Simulation summary

We ran RPBE on Ta3Te2 (tantalum telluride) (Aem2) (remark: doubtful: it includes the strain energy of another functional's geometry) and found that its formation energy per atom is -0.14 eV/atom. We ran PET-OMat-S (machine-learned potential) on Fe4GaS8 (iron gallium sulfide) (F-43m) (remark: not the ground state) and found that its formation energy per atom is -0.43 eV/atom. We ran DFT (r2SCAN) on CoPt3Ge2Si2 (P4mm) (remark: doubtful: it includes the strain energy of another functional's geometry) and found that its formation energy per atom is -0.33 eV/atom. When CoRuTa4 (P4/mmm) is calculated with AM05 (remark: doubtful: it includes the strain energy of another functional's geometry), the formation energy per atom is 0.32 eV/atom. We ran DFT (PBE) on CaMg2As2 (P-3m1) and found that its formation energy per atom is -0.95 eV/atom. When Zr2MoN3 (zirconium molybdenum nitride) (I4/mmm) is calculated with DFT (PBE), the formation energy per atom is -1.42 eV/atom. We ran LDA+SOC on Sn5C7Si4 (P3m1) (remark: doubtful: it includes the strain energy of another functional's geometry) and found that its formation energy per atom is 0.87 eV/atom. When BiFeO3 (Pm-3m) is calculated with DFT (PBEsol), the formation energy per atom is -1.12 eV/atom. When HfZr2N3 (hafnium zirconium nitride) (P2/m) is calculated with DFT (PBEsol) (remark: doubtful: it includes the strain energy of another functional's geometry), the formation energy per atom is -1.97 eV/atom. We ran DFT (PBE) on PdPtSbCd (P3m1) and found that its formation energy per atom is -0.33 eV/atom. We ran MACE-MPA-0 (machine-learned potential) on B4P2AsSb (Cm) and found that its formation energy per atom is 0.00 eV/atom. We ran DFT (PBE) on HfTiCN (R3m) (remark: doubtful: it includes the strain energy of another functional's geometry) and found that its formation energy per atom is -1.34 eV/atom. When AlGa3As3Sb (Pmm2) is calculated with DFT (LDA), the formation energy per atom is -0.27 eV/atom. When TaWC2 (tantalum tungsten carbide) (P3m1) is calculated with DFT (PBE), the formation energy per atom is 0.26 eV/atom. When AlIn4As3Sb2 (Cm) is calculated with DFT (PBE), the formation energy per atom is -0.22 eV/atom. When BaSrZr2O6 (barium strontium zirconium oxide) (P4/mmm) is calculated with DFT (PBEsol), the formation energy per atom is -3.38 eV/atom. We ran DFT (LDA) on SbVBi2I2 (P-6m2) (remark: doubtful: it includes the strain energy of another functional's geometry) and found that its formation energy per atom is 0.09 eV/atom. We ran PET-OMat-S (machine-learned potential) on Zr4Sb5P3 (Pm) and found that its formation energy per atom is -0.59 eV/atom. When ZrSi7C8 (P3m1) is calculated with DFT (PBE) (remark: doubtful: it includes the strain energy of another functional's geometry), the formation energy per atom is -0.16 eV/atom. When the Li-Zn-Ga compound LiZnGa2 (P2/m) is calculated with MACE-MPA-0 (machine-learned potential), the formation energy per atom is -0.16 eV/atom. We ran MACE-MPA-0 (machine-learned potential) on Ti6InAlC2 (titanium indium aluminum carbide) (P4/mmm) and found that its formation energy per atom is -0.59 eV/atom. When Ge4S5TeSe2 (Cm) is calculated with optB88-vdW, the formation energy per atom is -0.21 eV/atom. When Ti3VWC5 (R3m) is calculated with DFT (PBE), the formation energy per atom is -0.63 eV/atom. We ran PET-OMAD-S (machine-learned potential) on In2Ga2AlSb5 (indium gallium aluminum antimonide) (C222_1) and found that its formation energy per atom is -0.09 eV/atom. When Ni2SeO6 (P42/mnm) is calculated with PBE+U, the formation energy per atom is -0.94 eV/atom. When CrMoO6 (P4mm) is calculated with TPSS (remark: doubtful: it includes the strain energy of another functional's geometry), the formation energy per atom is -1.57 eV/atom. We ran PET-OMat-S (machine-learned potential) on Ag3CuI4 (silver copper iodide) (R-3m) and found that its formation energy per atom is -0.21 eV/atom. We ran DFT (PBEsol) on BiIn2GaO6 (bismuth indium gallium oxide) (R3) (remark: doubtful: it includes the strain energy of another functional's geometry) and found that its formation energy per atom is -1.57 eV/atom. When Al3PSb2 (I-4m2) is calculated with DFT (r2SCAN) (remark: doubtful: it includes the strain energy of another functional's geometry), the formation energy per atom is -0.35 eV/atom. We ran DFT (PBEsol) on InAgRbCsCl6 (F-43m) and found that its formation energy per atom is -1.43 eV/atom. We ran PW91 on a sheet of InSb3Te6 (remark: doubtful: it includes the strain energy of another functional's geometry) and found that its formation energy per atom is -0.14 eV/atom. When CeNi4Si (cerium nickel silicide) (Cmmm) is calculated with rSCAN (remark: doubtful: it includes the strain energy of another functional's geometry), the formation energy per atom is -0.55 eV/atom.